Simulation summary

LAK on r2SCAN geometries run on low-density a-InGaZnO₄ (ρ = 5.24 g/cm³), O atom (bonded to 1 In, 1 Ga and 1 Zn; 3.44 Å from the defect) at an O vacancy holding one H (charge +1; as H on metal; the missing O was bonded to 2 Ga and 2 Zn; nearest metals Ga at 1.8 Å, Ga at 1.9 Å, Zn at 2.6 Å, Zn at 3.3 Å and Zn at 3.6 Å) (remark: such values missed their lab check; a learned potential made the glass) finished: C_Q(¹⁷O) = 3.85 MHz